With r2SCAN meta-GGA, we obtain for CuZn2NiS4(111) surface in I-42m, No. 121 a surface formation energy of 0.7 J/m2. Calculations on SrCu2O2 in I41/amd, No. 141 with r2SCAN meta-GGA yield a formation energy per atom of -1.5 eV per atom.